DFT results

According to rev-vdW-DF2, the band of the scissor of CH2 bonded to C and O (3 modes per cell) at the reacting site after the step O-H* + Hf(OEt)4 → O-Hf(OEt)3* + EtOH on α-cristobalite SiO2(101) with 4.9 single silanols per nm² (1.6 nm² cell) (remark: not checked against measurements; the product may have lower forms) has an infrared intensity (per cell, field normal to the surface) of 2.1 km/mol.